Calculated properties

| formula | symmetry | theory | result |
|---|---|---|---|
| TiZn | Pmma | r²SCAN | interband ε2 averaged over 800–2500 nm 26 |
| C₁₆H₂₀Gd₂O₂₀S₂ | P1̄ | r²SCAN+rVV10 | average Bader volume per Gd atom 13.8 Å³; average Bader volume per H atom 3.5 Å³; average Bader volume per C atom 9.7 Å³; average Bader volume per O atom 15.9 Å³; average Bader volume per S atom 5.2 Å³ |
| Ag1 Au2 Ca1 Zn4 | R3̄m | r²SCAN | unscreened plasma energy of the conduction electrons 6.44 eV; lowest principal unscreened plasma frequency 4.34 eV; energy of the lowest plasmon mode 7.42 eV; LSPR quality factor −ε′/ε″ (λ = 633 nm) 1.1; solar absorptance of an opaque sample 24 %; visible light transmittance of a 10 nm film 30 % |
| Cs1 Mg4 Mn6 O15 | Im3̄m | r²SCAN+U | main component Vzz of the EFG tensor at Cs 0.00 ×10²¹ V/m²; main component Vzz of the EFG tensor at Mg 1.08 ×10²¹ V/m²; (Vxx − Vyy)/Vzz at the Mg site 0.00; magnitude of the Mg quadrupole coupling constant 5.18 MHz; highest-frequency Mg NQR line 1.55 MHz; main component Vzz of the EFG tensor at Mn 2.14 ×10²¹ V/m² |